InAsS$_4$ (space group I$\bar{4}$), $\mathrm{Mo_{As}}$ defect by hybrid DFT (HSE06) → (+1/0) level relative to the valence band maximum 1.27 eV, (+1/0) level's depth below the conduction band minimum 1.67 eV, (0/-1) level relative to the valence band maximum 2.40 eV, (0/-1) level's depth below the conduction band minimum 0.53 eV
SrGaTaO$_5$ (space group C2/c), $\mathrm{Ga_{Sr}}$ defect by r²SCAN with HSE06 band edges → (+1/-1) level relative to the valence band maximum 3.37 eV, (+1/-1) level's depth below the conduction band minimum 1.85 eV